When the point defect $\mathrm{Mg_{i}}$ (q = 0) in HgCd$_{4}$MgTe$_{6}$ (Cm) (36-atom cell, from the pure elements) is calculated with vdW-DF (remark: doubtful: it includes the strain energy of another functional's geometry), the E$_{form}$ is 0.11 eV. We ran DFT-PBEsol on the point defect $\mathrm{Ta_{V}}$ (q = 0) in Mo$_{2}$W$_{4}$VTa (P$\bar{4}$m2) (32-atom cell, from the pure elements) and found that its E$_{form}$ is -0.06 eV. We ran PET-OMat-S (machine-learned potential) on the point defect $\mathrm{V_{Cr}}$ (q = 0) in CrTiC$_{2}$ (P6$_{3}$/mmc) (32-atom cell, from the pure elements) and found that its E$_{form}$ is 3.92 eV. When the point defect $\mathrm{V_{Hf}}$ (q = 0) in HfNbCSn (P$\bar{3}$m1) (32-atom cell, from the pure elements) is calculated with SevenNet-l3i5 (machine-learned potential), the E$_{form}$ is 3.58 eV. We ran DFT-PBEsol on a neutral N vacancy (next to 1 Al) in In3Al3N4P2 (P1) (24-atom cell, from the pure elements) and found that its E$_{form}$ is 2.22 eV. When the point defect $\mathrm{Pu_{i}}$ (q = 0) in Pb$_{2}$Pu (I4$_{1}$/amd) (24-atom cell, Pb-rich) is calculated with PET-OMat-S (machine-learned potential) (remark: doubtful: the cell, or its vacuum, may be too small for this result), the E$_{form}$ is 2.14 eV. When the point defect $\mathrm{V_{I}}$ (q = 0) in HfTeHI (R3m) (28-atom cell, from the pure elements) is calculated with r²SCAN+D3(BJ), the E$_{form}$ is 3.04 eV. When the point defect $\mathrm{Vac_{Se}}$ (q = 0) (next to 1 Fe and 2 V) in GaFeV$_{3}$Se$_{8}$ (R3m) (26-atom cell, from the pure elements) is calculated with PET-OMat-S (machine-learned potential), the E$_{form}$ is 2.69 eV. When the point defect $\mathrm{Y_{Al}}$ (q = 0) (5-fold site) in Al$_{6}$Y (P4/nbm) (28-atom cell, Al-rich) is calculated with SevenNet-0 (machine-learned potential), the E$_{form}$ is 0.83 eV. When the point defect $\mathrm{V_{In}}$ (q = 0) in InBa$_{3}$S$_{4}$Cl (I4/mcm) (36-atom cell, from the pure elements) is calculated with r²SCAN+D4 (remark: doubtful: it includes the strain energy of another functional's geometry), the E$_{form}$ is 4.84 eV. We ran DFT-HSE06 on the point defect $\mathrm{H_{i}}$ (q = 0) in Tl$_{3}$Sr$_{5}$ (Fmmm) (32-atom cell, Sr-rich) (remark: doubtful: it includes the strain energy of another functional's geometry) and found that its E$_{form}$ is -0.68 eV. We ran DFT-HSE06 on the point defect $\mathrm{La_{Ga}}$ (q = 0) (site 3 of 3) in Ga$_{4}$ZnAu$_{3}$La$_{2}$ (P$\bar{4}$m2) (30-atom cell, from the pure elements) (remark: doubtful: it includes the strain energy of another functional's geometry) and found that its E$_{form}$ is 2.05 eV. When a neutral Fe vacancy in K2FeGeTe4 (I-42m) (32-atom cell, from the pure elements) is calculated with DFT (LDA) (remark: doubtful: it includes the strain energy of another functional's geometry), the E$_{form}$ is 0.30 eV. When a neutral C interstitial in ZrBi (P4/nmm) (32-atom cell, Zr-rich) is calculated with DFT-r2SCAN (remark: doubtful: it includes the strain energy of another functional's geometry), the E$_{form}$ is 1.14 eV. We ran PET-MAD-S 1.6 (machine-learned potential) on the point defect $\mathrm{Rh_{Ru}}$ (q = 0) in Al$_{12}$RhRu (Amm2) (56-atom cell, from the pure elements) and found that its E$_{form}$ is -0.12 eV. We ran r²SCAN+SOC on the point defect $\mathrm{Sr_{Zn}}$ (q = 0) in Zn$_{2}$Mg$_{2}$Sr (I4/mmm) (25-atom cell, from the pure elements) (remark: doubtful: it includes the strain energy of another functional's geometry) and found that its E$_{form}$ is 1.99 eV. When the point defect $\mathrm{V_{Si}}$ (q = 0) in Al$_{3}$Zn$_{4}$La$_{2}$Si (P$\bar{4}$m2) (40-atom cell, from the pure elements) is calculated with r²SCAN+D3(BJ), the E$_{form}$ is 1.21 eV. We ran DFT-PBEsol on the point defect $\mathrm{Ge_{Cu}}$ (q = 0) in CuCoCaGe$_{2}$ (I$\bar{4}$m2) (25-atom cell, from the pure elements) and found that its E$_{form}$ is 0.72 eV. We ran DFT-r2SCAN on the point defect $\mathrm{V_{O}}$ (q = 0) (5-fold site) in WCuBa$_{2}$O$_{6}$ (I4/mmm) (30-atom cell, from the pure elements) and found that its E$_{form}$ is 3.86 eV. We ran PET-OMAD-S (machine-learned potential) on the point defect $\mathrm{Vac_{W}}$ (q = 0) (site 2 of 4) in W$_{7}$V (P4/mmm) (32-atom cell, V-rich) and found that its E$_{form}$ is 3.80 eV. When the point defect $\mathrm{V_{Ag}}$ (q = 0) (site 1 of 3) in Ag$_{5}$Pd$_{6}$Mg (C2/m) (36-atom cell, from the pure elements) is calculated with DFT-HSE06 (remark: doubtful: it includes the strain energy of another functional's geometry), the E$_{form}$ is 1.46 eV. When the point defect $\mathrm{V_{Be}}$ (q = 0) (4-fold site) in Be$_{4}$NaAs$_{3}$ (R$\bar{3}$m) (32-atom cell, from the pure elements) is calculated with DFT-PBEsol (remark: doubtful), the E$_{form}$ is 0.01 eV. We ran DFT-r2SCAN on the point defect $\mathrm{O_{i}}$ (q = 0) in Zn$_{3}$Zr$_{2}$Hf (P4/mmm) (24-atom cell, from the pure elements) and found that its E$_{form}$ is -3.73 eV. When the point defect $\mathrm{Ti_{Hf}}$ (q = 0) in TiHfN (C2/m) (36-atom cell, from the pure elements) is calculated with DFT-HSE06 (remark: doubtful: it includes the strain energy of another functional's geometry), the E$_{form}$ is 0.02 eV.